Calculated properties

formula & space group & method & momentum relaxation time of holes [fs] & hole mobility from full matrix elements, along the best axis [cm²/(V s)] & size of the Seebeck coefficient with 10¹⁸ holes per cm³, by that model [μV/K] & holes' density-of-states mass on HSE06's bands [mₑ] & weighted hole mobility, the mobility times the density-of-states mass to the power 3/2 [cm²/(V s)] & hole mobility in the basal plane, where the crystal is tetragonal, trigonal or hexagonal [cm²/(V s)] \\
\hline
CsErSe₂ & R3̄m & PBEsol, with HSE06's band energies & 8 & 25 & 510 & 1.42 & 31 & 25 \\